Calculated properties

ZnCdO₂ (P3m1) was studied in MACE-MPA-0 (machine-learned potential), where its energy of formation equals -1.31 eV/atom.
Within PBE+U, SmEuB₁₂ (Fm3̄m) (remark: 4f levels left out) is found to have a computed gap between filled and empty bands at the mesh's k-points, which can be wider than the band gap (0 if under 0.1 eV) of 0.00 eV.
Within DFT (LDA), NbTiLa₂O₇ (Ama2) is found to have a largest spin moment on one atom of 0.580 μB.
Ni₂W (I4/mmm) was studied in DFT-PBE, where its energy of formation equals -0.02 eV/atom.